First-principles data

tetragonal Sr3GeO5 (No. 140) / DFT (r2SCAN) / ab-plane hole mass 1.3 m_e / c-axis hole effective mass 34 m_e
monoclinic Sr3CaRh (No. 12) / DFT (r2SCAN) / spectral width of the indefinite-permittivity range 0.00 eV / average imaginary part of the interband relative permittivity (800–2500 nm) 31
tetragonal CaLaON (No. 123) / DFT (r2SCAN) / pressure coefficient of the band gap dE_g/dP -40.3 meV/GPa / calculated band gap volume deformation potential 4.89 eV / calculated change in the smallest direct energy gap per unit volumetric strain 4.98 eV / bulk modulus B 121 GPa
triclinic Rb(O2)F2 (No. 2) / r²SCAN+rVV10 / m_dh* 25 m_e / VB effective density of states at 300 K 3.1e+21 per cm³ / separation of the two highest valence bands in the VBM spin channel 0.00 eV